Crystal & Space group & System & Functional & Remark & Result \\
\hline
Ga1 In1 O4 Zn1 & P2/m & Ir at the Ga position (IrGa), ordered-cation model, N↑ − N↓ equivalent to 1 μB at q = +3 and 0 μB at q = +2 & HSE06 hybrid DFT & such values missed their lab check & E$_{rel}$ (q = +3, from the q = +2 geometry) 0.74 eV; Huang–Rhys S of the final charge state +3 after a vertical transition at the geometry of charge state +2 19; 1D effective phonon energy ħΩ, charge +3, +3/+2 CCD 32 meV; E$_{rel}$ (q = +2, from the q = +3 geometry) 0.84 eV; Huang–Rhys S of the final charge state +2 after a vertical transition at the geometry of charge state +3 21; 1D effective phonon energy ħΩ, charge +2, +3/+2 CCD 33 meV \\
a shorted capacitor of wurtzite AlN (0001) between SrO-ended SrRuO3(001) electrodes & - & 8 cation planes thick, cubic perovskite SrRuO3 strained to fit the film, abrupt single-domain model, planes counted from the interface that the polarization points away from & r2SCAN+rVV10 & not checked against measurements; an electrode reconstructed & out-of-plane polar cation–anion displacement in cation layer 1 0.50 Å; out-of-plane polar cation–anion displacement in cation layer 2 0.48 Å; out-of-plane polar cation–anion displacement in cation layer 3 0.49 Å; out-of-plane polar cation–anion displacement in cation layer 4 0.49 Å; out-of-plane polar cation–anion displacement in cation layer 5 0.49 Å; out-of-plane polar cation–anion displacement in cation layer 6 0.49 Å \\
Al(EtCp)(CH3)2 adsorbed on Al-terminated RuAl(100) & - & - & rev-vdW-DF2 & this method missed its lab check on binding energies & harmonic Gibbs free energy of adsorption at 10 Pa and 200 °C -0.28 eV; harmonic Gibbs free energy of adsorption at 10 Pa and 300 °C 0.05 eV; harmonic Gibbs free energy of adsorption at 10 Pa and 400 °C 0.36 eV \\
sandwich of non-crystalline Al$_2$O$_3$ between tungsten (110) slabs enriched in oxygen by 6.2 atoms per nm² & - & W atom (bonded to 13 W at 2.71 to 3.23 Å and 1 Al at 2.73 Å; bonded to the added Al; 2.2 Å into the electrode from the electrode's outer plane) at Al on W's site (in the electrode's outer plane) in a stack & r2SCAN ΔSCF & atoms' shifts narrowly missed their lab check; one small model of the interface; the stack has a lower, rebuilt form; includes a wider rearrangement of the stack & W 4f core-level shift relative to the same atom in the defect-free structure -0.17 eV \\
amorphous Al$_2$O$_3$ film surface with an areal OH density of 7.2/nm² & - & bis(ethylcyclopentadienyl)ruthenium adsorbed on a full inhibitor layer of bis(dimethylamino)dimethylsilane (bound by SiMe2(NMe2)2 + H* → SiC4H12N* + C2H7N; 1.8 per nm²), less one molecule per cell,, surface cell area 1.11 nm² & transition-state theory on rev-vdW-DF2//r2SCAN+rVV10 & not checked against measurements; one patch of a glass that a learned potential made; the slab has a lower form; with estimated vibrations & Arrhenius E$_{des}$ for intact molecular desorption at 250 °C 0.94 eV; 150 °C rate constant for desorption as the intact molecule, as log10(k/s⁻¹) 7.0; 250 °C rate constant for desorption as the intact molecule, as log10(k/s⁻¹) 9.1; 350 °C rate constant for desorption as the intact molecule, as log10(k/s⁻¹) 10.6 \\
diamond cubic Si & Fd$\bar{3}$m & Bi–vacancy complex (BiSi–VSi), overall spin moment 1 μB when the defect charge is 0, 2 μB when it is -1 & DD-r2SCAN & the spin is unsure; may be a broken-symmetry spin state; such values missed their lab check & vertical emission energy for radiative electron capture at charge state 0 0.26 eV; vertical electron photoionization energy of the defect in charge state -1 0.47 eV; vertical PL energy, valence band hole captured by the defect at q = -1 0.68 eV; vertical hole photoionization energy of the defect in charge state 0 0.89 eV \\
BuSH adsorbed on hydroxylated anatase TiO2(001), with 4.7 terminal OH per nm² & - & molecular adsorbate, areal density 0.78 nm⁻² & ωB97M-V//r2SCAN+rVV10 & not checked against measurements; the real surface's reconstruction is left out & binding energy to the surface (negative if bound) -0.74 eV \\
bare Mo(110) & - & reaction Ru(tmm)(CO)3 → Ru(tmm)(CO)2* + CO* (Ru(tmm)(CO)3 = tricarbonyl(trimethylenemethane)ruthenium) at a full inhibitor layer of aniline (bound by aniline → C6H6N* + ½ H2; 2.6 per nm²), 1.54 nm² cell, gas at 10 Pa & transition-state theory on rev-vdW-DF2//r2SCAN+rVV10 & not checked against measurements; from a constrained structure, not a true saddle; the inhibitors move aside, over an unknown barrier; the top may be a constrained point on the way into the layer; with estimated vibrations & Arrhenius activation energy at 250 °C, relative to the adsorbed state 1.08 eV; log10 of the forward rate constant from the adsorbed state (s⁻¹) at 250 °C 0.4; log10 of the reverse rate constant in s⁻¹ at 250 °C 4.5; log10 of the forward rate per site in s⁻¹ at 250 °C, ignoring the reverse reaction -9.9 \\
Ru & P6$_3$/mmc & molybdenum impurity atom on the (0001) facet, close-packed B step with a triangular microfacet, on unreconstructed stepped (01$\bar{1}$9) with terraces averaging 10.5 Å wide between alternating A- and B-type steps, one Mo every 8.1 Å along the step & RPBE on rescaled PBEsol geometries & not checked against measurements & step binding energy (most stable step site vs. most stable terrace site, positive if the step is favored) 0.19 eV; change in step energy per unit length on moving Mo from the terrace to the step -23 meV/Å; dilute-limit Boltzmann estimate of log10(best step site occupancy/best terrace site occupancy) at 25 °C 3.2; dilute-limit Boltzmann estimate of log10(best step site occupancy/best terrace site occupancy) at 200 °C 2.0; dilute-limit Boltzmann estimate of log10(best step site occupancy/best terrace site occupancy) at 400 °C 1.4 \\
SnCl$_2$(OH)$_4$²⁻ (aq) & - & S = 0 state in an octahedral environment & B3LYP-D4/C-PCM with no outer waters & - & tin–chlorine bond length 2.573 Å; shortest Sn–OH bond length 2.061 Å; longest Sn–OH bond length 2.069 Å \\
phosphosilicate glass (P/Si molar ratio 0.125, simulated as Si$_{32}$P$_4$O$_{74}$) & - & reaction P-O + HCl → P-Cl + H-O of one molecule with one P-O bond, P–O scission at a site chosen as representative, 1.56 Å bond, target P bound to 4 O, leaving-group O shared by 1 P and 1 Si with a bridging angle of 144° & r2SCAN on r2SCAN+rVV10 geometries & the same calculation in r2SCAN+rVV10 missed its lab check on reaction energies; the glass is a bond-switching model & product-state energy with the free molecule plus empty glass as the zero of energy (negative = more stable) 0.82 eV \\
bare (111)-oriented copper surface & - & Si atom (bonded to 3 H, and to 3 Cu of the surface) of intact adsorbed SiH3, adsorbed at a surface density of 1.14 × 10¹⁴ per cm² & PBEsol ΔSCF on r2SCAN+rVV10 geometries & its lab check passed, but had no case like this & silicon 2p3/2 electron binding energy below the Fermi level after calibration against a single experimental peak 99.63 eV \\
cubic Y2O3 & Ia-3 & P on Y's site, on the 24d site with 6 O neighbours at a mean 2.28 Å & r2SCAN meta-GGA & - & phosphorus Bader net charge at a total defect charge of +2 3.83 e; phosphorus Bader net charge at a total defect charge of 0 2.25 e \\
Ga–P bond scission in Ga(OH)$_2$(H$_2$O)-PH$_2$, a molecular model of GaP, via acidic hydrolysis with H$_3$O⁺ in water & - & hydrolysis in 1 M etchant with 2 extra explicit solvent waters & r2SCAN-D4/SMD//B3LYP-D4 & this method missed its lab check; includes the metal's uptake of water; the metal may hold too few waters & relative Gibbs energy of the pre-reactive complex (25 °C, separated reactants as zero) -31.4 kJ/mol; Gibbs energy of the first transition state relative to the separated reactants (3 H transfers, 25 °C) 23.5 kJ/mol; ΔG of the product complex vs. separated reactants (25 °C) -19.4 kJ/mol \\
a free-standing (011) film of 8 cation layers cut from polar orthorhombic (Pca21) Hf0.5Zr0.5O2 & - & polar axis c, Hf and Zr in alternate planes, with 1 H2O taken up on each face per 37 Å² cell & r2SCAN+rVV10 & not checked against measurements; it may have no barrier to the lower form; only metastable & average bond distance in metal layer 1 counting from the positively polarised surface 2.091 Å; average bond distance in metal layer 2 counting from the positively polarised surface 2.148 Å; average bond distance in metal layer 3 counting from the positively polarised surface 2.117 Å; average bond distance in metal layer 4 counting from the positively polarised surface 2.127 Å; average bond distance in metal layer 5 counting from the positively polarised surface 2.118 Å; average bond distance in metal layer 6 counting from the positively polarised surface 2.127 Å \\
reaction (CF$_3$)$_2$CHOH(g) + e⁻ → CF$_3$CH(CF$_2$)OH⁻(g) + F(g) & - & parent molecule: hexafluoroisopropanol & r2SCAN-D4//ωB97X-D3(BJ) & not checked against measurements & E$_{th}$ (thermochemical, 0 K) 3.74 eV \\
gas-phase reaction SnH3(OiPr) → SnH3 + OiPr & - & - & a collision-limit estimate on ωB97M-V//PBE0-D3(BJ) & not checked against measurements & log10 of an upper bound on the high-pressure rate constant in s⁻¹ at 200 °C -17.5; log10 of an upper bound on the high-pressure rate constant in s⁻¹ at 300 °C -11.2; log10 of an upper bound on the high-pressure rate constant in s⁻¹ at 400 °C -6.8 \\
a-In-Ga-O (cation ratio In:Ga = 1:5) & - & O atom (neighbours Ga at 1.91 Å (which has 4 O), Ga at 1.92 Å (4 O), In at 2.12 Å (5 O); 1.93 Å from the defect) at an O vacancy (charge +1; the missing O was bonded to 1 In and 2 Ga; nearest metals Ga at 1.6 Å, Ga at 1.7 Å, In at 2.6 Å, Ga at 3.3 Å and In at 3.7 Å) & HSE06 on r2SCAN geometries & not checked against measurements; a learned potential made the glass; this form is never the stable one in HSE06 & Fermi contact coupling A$_{iso}$ of ¹⁷O -81.5 MHz; ¹⁷O hyperfine principal value (smallest in magnitude) -72.4 MHz; oxygen-17 principal hyperfine parameter A of intermediate magnitude -72.6 MHz; ¹⁷O hyperfine tensor eigenvalue of greatest magnitude -99.4 MHz \\
α-cristobalite SiO2(101) with 4.9 single silanols per nm² & - & reaction O-H* + Si(nPr)Cl3 → O-Si(nPr)Cl2* + HCl (first ligand exchange), 1.63 nm² cell & r2SCAN+rVV10 & - & ZPE correction to the activation barrier, relative to the adsorbed state 0.02 eV; zero-point correction to E$_{TS}$, with the separated reactants as the zero of energy 0.04 eV; zero-point correction to E$_{ads}$ before reaction 0.01 eV; zero-point vibrational contribution to the energy of reaction, from isolated reactants to isolated products -0.10 eV \\
HF$_2$⁻ attack on Si(OH)$_2$F-OH in aqueous solution with Si–O bond cleavage & - & 1 M etchant, 3 more waters treated explicitly, associative channel & PBE0-D3(BJ)/SMD//B3LYP-D4 & this method missed its lab check & ΔG of the product complex vs. separated reactants (25 °C) -9.7 kJ/mol \\
BN & F-43m & Si on B's site, charge +1, atom: N with 3 B at 1.57 Å and 1 Si at 1.68 Å, 1.7 Å from the defect & r2SCAN ΔSCF & such values missed their lab check & E$_B$(N 1s) − E$_B$(N 1s, perfect crystal) 1.03 eV; N 1s initial-state CLS vs. defect-free bulk 1.00 eV; final-state term of the N 1s CLS (referenced to the defect-free bulk) 0.03 eV \\
a-Si$_3$N$_4$ with 4.3 NH$_2$/nm² and 4.3 NH/nm² & - & etch step (*N)3Si(NH2) + HCl(g) → (*N)3SiCl + NH3(g) (HCl replacing NH2), Si site with initial Si-N bond lengths of 1.73, 1.73, 1.79 and 1.79 Å, cleavage of the 1.73 Å bond, 1.16 nm² surface cell & r2SCAN+rVV10 & one patch of a glass that a learned potential made; one site of one small amorphous model; the saddle covers only a later part of the step; the surface is metastable, as it has a lower form & Si-Cl distance at the transition state (a bond that the reaction forms) 2.14 Å; N-H distance at the transition state (a bond that the reaction forms) 1.01 Å; scissile Cl–H bond length in the transition structure 2.59 Å; scissile Si–N bond length in the transition structure 2.65 Å \\
Rh(111) with adsorbed POF$_3$ & - & - & rev-vdW-DF2 & some starts fell apart, so it may be short-lived & minimum bond length from adsorbed-species oxygen to surface rhodium 2.09 Å; minimum bond length from adsorbed-species phosphorus to surface rhodium 2.27 Å; intra-adsorbate O–P bond length 1.76 Å; r$_{max}$(P–F), adsorbate-internal bonds 1.65 Å \\
O vacancy with 2 added H atoms near the amorphous HfO$_2$/amorphous InGa$_3$Zn$_2$O$_8$ interface & - & 2.5 Å from interface 1 on the amorphous InGa$_3$Zn$_2$O$_8$ side & r2SCAN meta-GGA & one site in one model; one charge is only metastable; the glass itself may hold the carrier; the passivant doesn't stay bonded at the defect; includes a wider rearrangement of the stack; the same calculation in HSE06 missed its lab check & Fermi level above the amorphous InGa$_3$Zn$_2$O$_8$ VBM at which charge states +4 and +2 have equal formation energy 1.87 eV \\
the reaction IrF6(g) + 6 AlCl3(g) + 3 H2(g) → Ir(s) + 6 AlCl2F(g) + 6 HCl(g) & - & - & CCSD(T) with measured sublimation enthalpies & - & enthalpy of reaction at 298 K -9.48 eV \\
gas-phase dissociative ionization e⁻ + SiMe(OEt)3 → SiMe(OEt)2 + OEt⁺ (rearranged) + 2 e⁻ & - & - & PBE0-D3(BJ)//ωB97X-D3(BJ) & not checked against measurements & E$_{th}$ (thermochemical, 0 K) 11.31 eV \\
amorphous Ga-Zn oxide (Ga:Zn = 1:2) & - & O atom (bonded to 2 Ga and 2 Zn; 3.14 Å from the defect) at an O vacancy (charge 0; the missing O was bonded to 2 Ga and 1 Zn; nearest metals Ga at 1.5 Å, Ga at 1.6 Å, Zn at 2.0 Å, Zn at 2.7 Å and Zn at 3.6 Å) & r2SCAN meta-GGA & not checked against measurements; a learned potential made the glass; with the core hole its sign may differ & initial-state contribution to the O 1s binding energy shift from the average over O atoms in the defect-free film 0.30 eV; change in the atom's initial-state O 1s binding energy on introducing the defect 0.05 eV \\
SiH$_3$N(CH$_3$)$_2$ + Al(CH$_3$)$_3$ → SiH$_2$(CH$_3$)(N(CH$_3$)$_2$) + AlH(CH$_3$)$_2$ (ligand exchange, gas phase) & - & - & ωB97X-D3(BJ) & - & ΔS$_r$(T = 298 K, P = 1 bar) -2.5 J/(mol K); change in zero-point energy on reaction 0.3 kJ/mol \\
three-step thermal ALD of TiAl on the aluminum-terminated (110) surface of γ-TiAl with Ti(CH$_3$CH(CH$_3$)O)4, Al(CH$_3$)$_3$ and H$_2$ dosed in that order & - & doses: 10 Pa for 2 s then 100 Pa for 10 s then 100 Pa for 10 s, with 5 s purges & a mean-field microkinetic model on r2SCAN+rVV10//rev-vdW-DF2 (worse than guessing on published processes) & this model missed its lab check; the model has no sink for the precursor's carbon, so any that stays limits growth; saturation is unsure, as dense layers rebuild the surface; the slab's lower magnetic state isn't used; no growth of TiAl, with solid TiC favoured; that may be false, as this functional puts deposition too far uphill; not yet steady & net Al loading per cycle at T = 200 °C 0.051 atoms/nm²; net Ti loading per cycle at T = 200 °C 0.00 atoms/nm² \\
Si$_{22}$C$_{22}$O$_{33}$H$_{66}$ model of organosilicate glass (SiCOH) with a methyl-to-silicon ratio of 1 & - & reaction Si-CH3 + HF → Si-F + CH4 of one molecule with one Si-CH3 bond, for one 1.85 Å Si–C bond selected for low transition-state energy, attacked Si coordinated by 2 O and 2 C, leaving C by 3 H and 1 Si, at 111°, 111° and 113° to the breaking bond & r2SCAN+rVV10 & the glass is a bond-switching model & ZPVE contribution to the reactant-complex energy (w.r.t. the infinitely separated molecule and glass) 0.08 eV; ZPE correction to the TS energy (relative to the gas-phase molecule and the empty glass) -0.01 eV; zero-point energy correction to the energy of reaction (from the gas-phase molecule and the empty glass, with the by-product released as free gas) 0.04 eV \\
an interstitial O2 molecule in amorphous In-Ga-Zn oxide (In:Ga:Zn = 2:3:1) & - & charge -2, as a peroxide ion, with O bonded to Ga at 2.10 Å, Ga at 2.11 Å, and O bonded to Ga at 2.07 Å, Ga at 2.15 Å, Ga at 2.26 Å & r2SCAN meta-GGA & a learned potential made the glass & O–O bond distance 1.454 Å; highest local vibrational mode frequency of the defect (harmonic, frozen host) 932 cm^-1; mean Bader charge on those oxygen atoms -0.73 e \\
polar orthorhombic (Pca21) Hf$_{0.5}$Zr$_{0.5}$O$_2$ with Ge on 3.12% of the cation sites and Ti on 3.12% of the cation sites & - & fully relaxed, single Hf$_{15}$Zr$_{15}$GeTiO$_{64}$ SQS & r2SCAN+rVV10 & - & average effective coordination number of Ti 5.8; average bond length of Ti 2.004 Å; average effective coordination number of O 3.3; average bond length of O 2.118 Å \\